We ran optB86b-vdW on r2SCAN geometries on Fe impurity in zirconium carbide in Fm-3m (chemical potentials bounded by the elemental phases or spontaneous vacancy formation, competing compounds not considered) (remark: the same calculation in r2SCAN missed its lab check) and found that its Q (V_C mechanism, equilibrium, Zr-rich, from the most stable site) is 1.82 eV and its equilibrium activation energy Q for diffusion via C vacancies in the C-rich limit, measured from its lowest-energy site is 5.32 eV. When dissolved Ge in TiC in Fm-3m (rich limits set by the pure elements or spontaneous vacancies, ignoring other compounds) is calculated with optB86b-vdW on r2SCAN geometries (remark: the same calculation in r2SCAN missed its lab check), the Q (V_C mechanism, equilibrium, Ti-rich, from the most stable site) is 2.57 eV and the equilibrium activation energy Q for diffusion via C vacancies in the C-rich limit, measured from its lowest-energy site is 3.43 eV.